AlN (P6₃mc, no. 186), primary Al recoil, wurtzite structure, bonded to 4 N, 192-atom cell at 0 K, kicked along [0.78 0.11 -0.89 -1], 52° from pointing at a bonded neighbour, on a line that passes 1.0 Å from the Al atom 4.2 Å ahead, one trajectory after a recoil of 42.8 eV / r2SCAN (remark: not checked against measurements) / stored defect energy after relaxation 11.44 eV
Si₃₀C₁₀O₅₅H₃₀ supercell representing OSG (SiCOH) with 1 terminal methyl per 3 Si, one Cl2 molecule, at one cell's lowest site, centred 2.39 Å from the nearest atom of the undisturbed glass, closest contact Cl to H 2.69 Å / rev-vdW-DF2 on r2SCAN+rVV10 geometries (remark: not checked against measurements; the glass is a bond-switching model) / ΔE_sol (free gas → dissolved state, negative if exothermic) -0.46 eV